formula & space group & system & method & remark & result & measured \\
\hline
GaIn$_3$S$_4$Te$_2$ & Cm & - & DFT (PBEsol) & - & mean electronic dielectric constant ε$_∞$ 6.362; orientationally averaged refractive index in the long-wavelength limit 2.522 & - \\
LiNbO3-type MgO$_3$Ti & - & +2% axial strain in the [11$\bar{2}$0] direction & r2SCAN+D3(BJ)-ATM & - & mean electronic dielectric constant ε$_∞$ 4.697; orientationally averaged refractive index in the long-wavelength limit 2.167 & unstrained MgO3Ti (geikielite (hexagonal), R-3): refractive index 2.19 (mean index) \\
Fr4CuBr3 & Cmmm & - & DFT (PBEsol) & - & mean electronic dielectric constant ε$_∞$ 3.262; orientationally averaged refractive index in the long-wavelength limit 1.806 & - \\
Al$_4$PSb$_4$Sc & I$\bar{4}$ & - & DFT (PBEsol) & - & mean electronic dielectric constant ε$_∞$ 11.81; orientationally averaged refractive index in the long-wavelength limit 3.437 & - \\
Cd$_4$MgTe$_5$ & I$\bar{4}$m2 & - & DFT (PBEsol) & doubtful & mean electronic dielectric constant ε$_∞$ 8.077; orientationally averaged refractive index in the long-wavelength limit 2.842 & - \\
Ca3ZnN2O & P4/mmm & - & DFT (PBEsol) & doubtful & mean electronic dielectric constant ε$_∞$ 5.645; average κ$_L$ at room temperature 8.651 W/m-K; κ$_L$ (⊥ c, 300 K) 8.554 W/m-K; c-axis phonon thermal conductivity κ$_{ph}$ at room temperature 8.846 W/m-K; orientation-averaged phonon thermal conductivity at room temperature for isotopically pure material 9.011 W/m-K; orientationally averaged refractive index in the long-wavelength limit 2.376 & - \\
Bi$_2$InSbSe$_6$ & Pm & - & DFT (PBEsol) & doubtful & mean electronic dielectric constant ε$_∞$ 16.14; orientationally averaged refractive index in the long-wavelength limit 4.018 & - \\
CdGa$_2$Se$_4$ & P$\bar{4}$2m & - & AM05 & doubtful & mean electronic dielectric constant ε$_∞$ 7.464; orientationally averaged refractive index in the long-wavelength limit 2.732 & CdGa2Se4 (I-4): electronic permittivity 6.2 (along c) \\